Simulation summary

Compound  Space group  Theory  Remark  Result
tetragonal BaMnO2  No. 122  r²SCAN  -  maximum local moment m_max 3.85 μB; spontaneous magnetization 0.00 T; energy of the lowest non-ferromagnetic order relative to the ferromagnetic state -104 meV per magnetic atom
monoclinic Mn2WO7  No. 14  r²SCAN+U+rVV10  -  maximum local moment m_max 2.54 μB; spontaneous magnetization 0.00 T; energy of the lowest non-ferromagnetic order relative to the ferromagnetic state -10 meV per magnetic atom
CaY5Ni2N6  P4mm  GGA-PBEsol  the magnetic order is undecided  maximum local moment m_max 0.20 μB; spontaneous magnetization 0.04 T; magnitude of the spin polarization at the Fermi level 45 %; energy of the lowest non-ferromagnetic order relative to the ferromagnetic state 1 meV per magnetic atom
orthorhombic Sc3FeC4  No. 71  r²SCAN  -  maximum local moment m_max 2.13 μB; spontaneous magnetization 0.00 T; magnitude of the spin polarization at the Fermi level 0.00 %; energy of the lowest non-ferromagnetic order relative to the ferromagnetic state -23 meV per magnetic atom